Calculated properties

| compound | symmetry | system | method | remark | result | observed |
|---|---|---|---|---|---|---|
| orthorhombic YAlO₃(100)/tetragonal Ba₃SiO₅(112) heterojunction | - | - | r²SCAN+rVV10 with HSE06 band edges | - | VBM of YAlO₃ relative to Ba₃SiO₅ -2.63 eV; CBM of YAlO₃ relative to Ba₃SiO₅ -0.210 eV | - |
| cubic TiC(100)/tetragonal TiH₂(112) interface | - | - | r²SCAN+rVV10 | - | work of separation 3.01 J m-2; shortest film–substrate distance 2.06 Å; Φ(TiC) − Φ(TiH₂) 1.24 eV | - |
| MoO₃/HgI₂ bilayer | - | - | HSE06 with r²SCAN's spin-orbit shift | unreliable, as it has next to no gap | calculated band gap Eg of HgI₂ 2.56 eV; calculated band gap Eg of MoO₃ 3.04 eV | - |
| PbGe2O6 | P-31m | - | QSGW | - | calculated electronic band gap 3.3 eV | - |
| orthorhombic RuP₂(010)/hexagonal WSe₂(0001) heterojunction | - | - | r²SCAN+rVV10 with HSE06 band edges | - | VBM of RuP₂ relative to WSe₂ -0.805 eV; CBM of RuP₂ relative to WSe₂ -1.17 eV | - |
| In₀.₁₂₅Al₀.₅Ga₀.₃₇₅N/Ga₀.₆₂₅Al₀.₃₇₅N heterojunction, (0001) orientation, at the in-plane lattice constant of GaN | - | - | HSE06+SOC | this method failed a lab check: barrier for holes | VBM of In0.125Al0.5Ga0.375N relative to Ga0.625Al0.375N 0.121 eV | - |
| R-3c InF3(0001) on Fd-3m Si(111) | - | - | r²SCAN+rVV10 | - | shortest film–substrate distance 1.61 Å | - |
| Be2 Ge1 Ni3 Zn1 | Cmcm, No. 63 | partner: GaN(10-10) | r2SCAN meta-GGA | - | adhesion energy per unit area on GaN(10−10) from r2SCAN DFT 1.85 J m-2 | - |
| Ge0.9375Sn0.0625/GaAs0.5Sb0.5 on In0.2Ga0.8As(110) | - | - | HSE06+SOC | this method failed a lab check: barrier for electrons | CBM of GaAs₀.₅Sb₀.₅ relative to Ge₀.₉₃₇₅Sn₀.₀₆₂₅ 0.360 eV | - |
| hexagonal CuScO₂(11-20)/tetragonal BaTiO₃(100) interface | - | - | r²SCAN+rVV10 | - | work of separation 1.74 J m-2; shortest film–substrate distance 1.92 Å; interface dipole Δ -1.16 eV | - |
| cubic RuAl(100)/B1 MgO(100), lattice match 2 | - | - | r²SCAN+rVV10 with HSE06 band edges | this method failed a lab check: a barrier's change between two metals on one substrate | n-type Schottky barrier 3.12 eV; p-type Schottky barrier 3.57 eV | - |
| cubic NaF(100)/monoclinic Lu₂SiO₅(10-1) interface | - | - | r²SCAN+rVV10 | - | work of separation 0.715 J m-2; shortest film–substrate distance 2.20 Å; interface dipole Δ -2.85 eV | - |
| Nb on InAs(110) | - | - | r2SCAN meta-GGA | - | interfacial energy σ 0.0216 J m-2 | - |
| orthorhombic SrSnO₃(001)/ilmenite-type CaSnO₃(10-14) interface, lattice match 2 | - | - | r²SCAN+rVV10 | - | work of separation 2.02 J m-2; shortest film–substrate distance 2.06 Å; interface dipole Δ -0.452 eV | - |
| cubic Fe(111)/4H-CdBr₂(0001) [4H polytype] | - | - | r²SCAN+rVV10 with HSE06 band edges | this method failed a lab check: a barrier's change between two metals on one substrate | n-type Schottky barrier 0.0573 eV; p-type Schottky barrier 3.83 eV | - |
| cubic GaP(110)/cubic ZnS(110) heterojunction | - | - | r²SCAN+rVV10 with HSE06 band edges | - | VBM of GaP relative to ZnS 1.13 eV; CBM of GaP relative to ZnS -0.0648 eV | the interface of ZnS with GaP: valence band offset 0.83 eV (GaP's edge is the higher) |
| cubic KMgF₃(110)/bixbyite Gd₂O₃(110) heterojunction | - | - | r²SCAN+rVV10 with HSE06 band edges | 4f levels left out | VBM of KMgF₃ relative to Gd₂O₃ -3.63 eV; CBM of KMgF₃ relative to Gd₂O₃ 0.771 eV | - |
| Al1 Ga1 N4 Ti1 Zn1 | Pc, No. 7 | - | r2SCAN meta-GGA | - | cell volume per atom 11 A^3/atom | - |
| trigonal Te(10-10)/orthorhombic Sc₂Se₃(111) interface | - | - | r²SCAN+rVV10 | - | work of separation 0.276 J m-2; shortest film–substrate distance 3.08 Å; interface dipole Δ -0.669 eV | - |
| cubic LiCl(100)/cubic Mg₃NF₃(100) heterojunction | - | - | r²SCAN+rVV10 with HSE06 band edges | - | VBM of LiCl relative to Mg₃NF₃ -0.701 eV; CBM of LiCl relative to Mg₃NF₃ 1.71 eV | - |
| hexagonal LaGa₂(0001)/α-BaCu₂Se₂(101) | - | - | r²SCAN+rVV10 with HSE06 band edges | this method failed a lab check: a barrier's change between two metals on one substrate | n-type Schottky barrier 0.528 eV; p-type Schottky barrier 1.16 eV | - |
| hexagonal Zr₃Al₃C₅(0001)/cubic CdF₂(111) interface | - | - | r²SCAN+rVV10 | this method failed a lab check: work of separation | work of separation 2.77 J m-2 | - |
| Os3 Sc1 Ti1 Zr1 | P3m1, No. 156 | - | r2SCAN meta-GGA | - | cell volume per atom 16 A^3/atom | - |
| NaTaO3/LaSc0.75Al0.25O3 heterojunction, (001) orientation, at the in-plane lattice constant of LaSc0.75Al0.25O3 | - | - | a dielectric-dependent hybrid+SOC | this method failed a lab check: barrier for electrons | CBM of LaSc0.75Al0.25O3 relative to NaTaO3 2.25 eV | - |